Simulation summary

[DD-PBE0 on HSE06 geometries] monoclinic HfO₂ in P2₁/c, Si-on-Hf substitution neighboring a W-on-Hf substitution, charge -1, spin 1/2, about C1 symmetry, nucleus: Si with 3 O at 1.67 to 1.70 Å, part of the defect, 4.2 Å from the atom with the most spin (remark: may be spin-contaminated): local spin population from Voronoi analysis = -0.598 electrons